Calculated properties

magnesium on hafnium's site in a stack of monoclinic HfO2(010) sandwiched between TiN(001) electrodes with 7.5 more oxygen atoms per nm² (distance to the outermost electrode plane 3.1 Å, interface 1, in HfO2 (monoclinic), coordination 7 O, sheet density 9.4×10¹³ cm⁻²) was studied in HSE06 (remark: one site in one model; includes a wider rearrangement of the stack; only its sign was checked against measurements), where its ΔSBH for electrons (positive = increase in effective work function) equals 0.31 eV.

Within r2SCAN, Hf_Mo in Mo(110)/a-Al2O3/Mo(110) (O excess of 6.2 nm⁻²) (outermost electrode layer at interface 1, site coordinated by 6 Mo + 3 O, 8.9×10¹³ cm⁻²) (remark: one site in one model; only its sign was checked against measurements) is found to have a ΔSBH for electrons (positive = increase in effective work function) of -0.03 eV.

interstitial F in a stack of amorphous SiO2 between TaN(001) electrodes with 4.0 more O per nm² (1.7 Å from the electrode's outer plane at interface 1, 8.0×10¹³ per cm²) was studied in HSE06 (remark: one site in one model; only its sign was checked against measurements), where its ΔSBH for electrons (positive = increase in effective work function) equals 0.28 eV.